TiFeIrZn (F-43m), spins parallel; GGA-PBEsol; average volume per atom 13.1 Å^3/atom
In4Ag3Ni5 (P3m1), uniaxially strained by +4.5% along [11-20]; r2SCAN meta-GGA; average volume per atom 15.6 Å^3/atom